When the third intermediate in the aqueous cleavage of the Si-O bond of SiF3-OAl(OH)2(H2O) (a cluster model of a silicate of Al) by H3PO4 (3 further explicit waters, etchant at 1 mol/L, associative path; at this point: adduct) is calculated with B3LYP-D4/C-PCM, the d(Si–O) for the bond to the leaving group is 1.821 Å.
We ran ωB97X-D3(BJ) on the reactant complex of the gas-phase ligand exchange Co(acac)2 + SiH2I2 → Co(acac)I + SiH2IOC(CH3)(CHC(CH3)(O)) (quartet; acac: acetylacetonate) and found that its Si-O internuclear distance for the bond formed in going from reactants to products is 2.85 Å and its MBO of the Si–O bond that forms in the reaction is 0.05.